Simulation summary

N segregant at the Σ11 (113)[1-10] STGB in fcc Au, one solute atom per 0.71 nm² by RPBE (remark: the same calculation in r2SCAN missed its lab check) → segregation energy from an interstitial site in bulk Au (negative if bound) (most stable site) -0.26 eV